Computed values

Task: estimate the r2SCAN result for In4Sn4Bi3Sb [P-43m] (remark: doubtful: the cell and its end members may not have kept one structure).
Answer: ΔH_mix relative to InSnBi (F-43m) and InSnSb (F-43m) -0.464 meV/atom